PBE run on Mo4SeS3Te4, sheet finished: mh* (harmonic average over directions) = 5.290 m₀
PBE run on K2NaNb3O9 (P3m1) (remark: doubtful) finished: mh* (harmonic average over directions) = 1.671 m₀
r2SCAN run on Ga1 In1 O6 Sc2 (R3, No. 146) (remark: doubtful) finished: mh* (harmonic average over directions) = 2.193 m₀
PBEsol run on Cs2Pb2BrCl5 (I4/mmm) finished: mh* (harmonic average over directions) = 0.162 m₀
PBEsol run on Mg2 O2 Se2 Sn1 (Cm, No. 8) (remark: doubtful: the gap is so narrow that the bands may be inverted) finished: mh* (harmonic average over directions) = 0.534 m₀
PBE+D2 run on ordered Si₁.₅Ge₁.₅N₄ (C2, No. 5) (remark: doubtful) finished: mh* (harmonic average over directions) = 1.396 m₀
PBEsol+D3 run on Cs2 K1 Rb1 S6 (Cm, No. 8) finished: mh* (harmonic average over directions) = 2.257 m₀, mixing energy relative to CsRbS₃ and CsKS₃ in the Cmc21 structure = 1.062 meV atom⁻¹
r2SCAN run on Ge1 O4 Zr1 (Cmmm, No. 65) finished: mh* (harmonic average over directions) = 1.712 m₀, Hill shear modulus = 115.3 GPa, VRH-averaged elastic modulus E = 296.3 GPa